DFT results

According to PET-OMat-S (machine-learned potential), S2SnZn (No. 26) (remark: doubtful: it includes the strain energy of another functional's geometry) has a formation energy of -0.48 eV/atom. According to PBEsol, STi3 (No. 167) has a formation energy of -0.68 eV/atom. At the rSCAN level, In2Sb2Te3SSe2 (Pm) (remark: doubtful: it includes the strain energy of another functional's geometry) shows a formation energy of -0.23 eV/atom. According to PBEsol, Al5AsN2PSb (No. 8) has a formation energy of -0.53 eV/atom. At the HSE06 level, InBiS2 (R3m) (remark: doubtful: it includes the strain energy of another functional's geometry) shows a formation energy of -0.31 eV/atom. At the rSCAN level, In2Pd (No. 225) shows a formation energy of -0.48 eV/atom. At the HSE06 level, Al3GaMg2O8 (No. 8) shows a formation energy of -2.77 eV/atom. At the revTPSS level, In3AlP3As (Pmm2) (remark: doubtful: it includes the strain energy of another functional's geometry) shows a formation energy of -0.24 eV/atom.